DFT results

crystal & symmetry & case & measured & functional & remark & result \\
\hline
MgCdO₂ & No. 122 & neutral V_O center, cell size N_atoms = 32 & - & r²SCAN-L & - & computed widest band gap in the vicinity of the Fermi level 1.108 eV; computed E_LUMO − E_HOMO 1.108 eV \\
KMnCO3F & P-6c2 & - & - & SCAN+rVV10 & not the ground state & computed widest band gap in the vicinity of the Fermi level 2.600 eV; computed E_LUMO − E_HOMO 2.600 eV \\
Ga₇N₂P₂As₃ & No. 1 & neutral P_N center (site 1 of 2), cell size N_atoms = 28 & - & HSE & - & computed widest band gap in the vicinity of the Fermi level 1.305 eV; computed E_LUMO − E_HOMO 1.305 eV \\
In2S3 & R-3c & Nb substituting for In, 1 in 12 & undoped In2S3 (I41/amd): band gap 2.1 eV & HSE & doubtful: the moment doesn't fit the electron count, so bands are partly filled on this k-mesh & computed widest band gap in the vicinity of the Fermi level 1.029 eV; computed E_LUMO − E_HOMO 0.000 eV; total spin magnetic moment of the cell 0.500 μB; largest atomic spin magnetic moment 0.372 μB \\
CsCaMnCl6 & C2 & O substituting for Cl (site 1 of 3), 1 in 18 & - & HSE & doubtful & computed widest band gap in the vicinity of the Fermi level 1.901 eV \\
La2YLuO6 & R3 & neutral Lu-on-La antisite (site 2 of 2), 30-atom cell & - & HSE & - & computed widest band gap in the vicinity of the Fermi level 5.456 eV; computed E_LUMO − E_HOMO 5.456 eV \\
Ga₃AlP₂As₂ & No. 42 & - & - & HSE & - & computed widest band gap in the vicinity of the Fermi level 1.902 eV; computed E_LUMO − E_HOMO 1.902 eV \\
Be₂CuGaSe₄ & No. 121 & - & - & SCAN & - & computed widest band gap in the vicinity of the Fermi level 1.974 eV; computed E_LUMO − E_HOMO 1.974 eV \\
Ba₄Sr₂O₅N & No. 5 & small pair separation & - & B3LYP & doubtful: the run may have ended in a false, metastable or unconverged electronic or spin state & computed widest band gap in the vicinity of the Fermi level 0.617 eV; computed E_LUMO − E_HOMO 0.617 eV \\
Na₂UTe₂O₁₀ & No. 12 & neutral V_O center (site 4 of 5), cell size N_atoms = 30 & - & GGA-PBEsol & - & computed widest band gap in the vicinity of the Fermi level 1.617 eV; computed E_LUMO − E_HOMO 1.617 eV \\
aluminate sodalite Cd₄Al₆O₁₂S & - & neutral Cd_Al center, cell size N_atoms = 46 & - & GGA-PBEsol & - & computed widest band gap in the vicinity of the Fermi level 2.172 eV; computed E_LUMO − E_HOMO 0.148 eV \\
SrCaCr₂O₈ & No. 119 & neutral V_Cr center (site 2 of 2), cell size N_atoms = 36 & - & optPBE-vdW & - & computed widest band gap in the vicinity of the Fermi level 1.755 eV; computed E_LUMO − E_HOMO 1.755 eV \\